beta-Ga2O3 in C2/m, Zn on Ga's site, charge 0, spin 1/2, on the Ga site with 4 O at a mean 1.84 Å, about Cs symmetry, nucleus: O with 1 Zn at 2.02 Å and 2 Ga at 2.04 to 2.05 Å, with the most spin; PBEsol on HSE06 geometries; isotropic ¹⁷O hyperfine coupling a -23.1 MHz; axial ¹⁷O hyperfine coupling b (A∥ = a + 2b) -80.2 MHz; quadrupole coupling eQVzz/h of ¹⁷O -6.52 MHz; net spin on the atom (in its Voronoi cell) 0.556 electrons
amorphous InZnO_x (In/Zn = 1/1), O atom (neighbours Zn at 1.97 Å (which has 4 O), In at 2.15 Å (5 O), In at 2.22 Å (6 O), In at 2.28 Å (5 O); 5.39 Å from the defect) at an O vacancy holding one H (charge 0; as H on metal; the missing O was bonded to 2 In and 2 Zn; nearest metals In at 2.0 Å, Zn at 2.1 Å, In at 2.2 Å, Zn at 2.3 Å and Zn at 3.0 Å); r2SCAN (remark: a learned potential made the glass; it may ionize in a larger cell; this form is never the stable one in HSE06); net s spin on the atom (in its PAW sphere) 0.006 electrons; net p spin on the atom (in its PAW sphere) 0.062 electrons
silanol-terminated alpha-quartz SiO2 (0001) surface (9.7 geminal OH/nm²) after a HF uptake of 2.8 molecules/nm², 1.44 nm^2 surface supercell; rev-vdW-DF2//r2SCAN+rVV10; shift of the vacuum level from the unmodified surface (against the potential deep in the slab) -0.05 eV
Mo segregated at the Σ3 (111)[1-10] symmetric tilt grain boundary in fcc Cu, area per solute atom of 0.66 nm²; r2SCAN (remark: this method missed its lab check); segregation energy from a substitutional site in bulk Cu (negative if bound) (most stable site) -0.02 eV
electron-attachment-induced fragmentation of vapor-phase ZnI2 into ZnI⁻ and neutral I; PBE0-D3(BJ)//ωB97X-D3(BJ) (remark: not checked against measurements); thermochemical threshold energy at 0 K 0.94 eV
HfZrO4 in Pc, Sr on Hf's site next to interstitial H, polar orthorhombic phase, Hf and Zr in alternate (001) planes, charge -1, C1 symmetry; RPBE at r2SCAN's lattice; bond length H-O (at the defect) 0.977 Å; distance H···O (to the nearest acceptor that the defect's H faces) 1.929 Å
a-SiOC (9 at.% C, H-free, Si42C10O64 supercell), reaction Si-O + H2 → Si-H + H-O of one molecule with one Si-O bond, scission of a representative 1.61 Å bond, with 4 O around the attacked silicon and 2 Si subtending 129° at the leaving oxygen; rev-vdW-DF2 on r2SCAN+rVV10 geometries (remark: not checked against measurements; the glass is a bond-switching model); energy of the molecule beside the bond before it reacts (relative to the free gas and the empty glass) 0.38 eV
MFM capacitor at V = 0 (film: Pca21 Hf0.5Zr0.5O2 (001), both electrodes: Mo (110)), 8 cation planes thick, ordered alloy, bcc Mo strained to fit the film, abrupt single-domain model, polarization counted from cubic fluorite, with La in place of all the outermost cations and 1/2 O removed for each outermost cation at its top interface, polarized toward the top interface, planes counted from the interface that the polarization points away from; r2SCAN+rVV10 (remark: not checked against measurements); density of states at the Fermi level in cation plane 7 0.0094 per eV per cation; density of states at the Fermi level in cation plane 8 0.15 per eV per cation
gas-phase dissociative ionization e⁻ + MoMe3 → MoMe2⁺ + CH3 + 2 e⁻; ωB97M-V//ωB97X-D3(BJ) (remark: not checked against measurements); thermochemical threshold energy at 0 K 9.81 eV
unsaturated Ge bond with Ge_2Si back-bonds near the SiO2/Si0.25Ge0.75(001) interface, Si0.25Ge0.75 being strain-free, 0.5 angstroms inside the Si0.25Ge0.75 from interface 2; HISS (remark: one site in one model; the same calculation in HSE06 failed its lab check on Si and SiC); transition level above valence band of Si0.25Ge0.75 (0/-1) 0.30 eV
amorphous GaZnO_x (Ga/Zn = 5/1), Ga atom (bonded to 4 O at 1.83 to 1.89 Å), pristine, quenched model 2; LAK on r2SCAN geometries (remark: such values missed their lab check; a learned potential made the glass); quadrupole coupling C_Q of ⁷¹Ga 12.1 MHz
hydroxylated alpha-Al2O3 (0001) carrying 15.3 × 10¹⁴ bridging OH/cm², band of the umbrella of SiH3 bonded to O (one mode per cell) at the reacting site after the step O-H* + SiH3(NSi2H6) → O-SiH3* + disilazane, supercell cross-section 1.4 nm²; PBEsol (remark: not checked against measurements; the product may have lower forms; rough, from few k-points); infrared intensity (per cell, summed over both in-plane directions) 1.2 km/mol
hydrolysis of the Ta–N bond by liquid water in the TaO(OH)2-NHTaO(OH)2 cluster model of an oxidized tantalum nitride surface, +3 explicit H2O, pure H2O, hydrolysis; ωB97M-V/C-PCM//B3LYP-D4 (remark: this method missed its lab check; includes the metal's uptake of water; the metal may hold too few waters; forms with a further bridge, which can be much lower, were left out); Gibbs energy of the reactant complex relative to the separated reactants (25 °C) -137.2 kJ/mol; Gibbs energy of the transition state relative to the separated reactants (Ta-N breaks, 25 °C) -86.2 kJ/mol; Gibbs energy of the product complex relative to the separated reactants (25 °C) -133.9 kJ/mol
the gas-phase dissociation WCl4⁻ → WCl3⁻ + Cl; ωB97M-V//ωB97X-D3(BJ) (remark: not checked against measurements); dissociation energy at 0 K 4.25 eV
single Al atom on suspended pristine single-layer h-BN, 6% biaxial tension applied; RPBE on r2SCAN+rVV10 geometries (remark: not checked against measurements); barrier to pass through the sheet from where it lands 2.94 eV
Ir(C2H4)F5* → IrF5* + C2H4* on Ir(111); optB88-vdW//rev-vdW-DF2 (remark: the same calculation in rev-vdW-DF2 missed its lab check; only an estimate, as no saddle converged); activation barrier from the adsorbed reactant 1.95 eV